Simulation summary

r²SCAN gives interstitial Ar in beta-MoSi2 (space group P6222) (remark: this charge state isn't settled) a distance from the Ar atom to its nearest neighbour, Mo (charge +2) of 2.22 Å, a distance from the Ar atom to its nearest neighbour, Si (charge 0) of 2.25 Å and a distance from the Ar atom to its nearest neighbour, Si (charge -2) of 2.32 Å.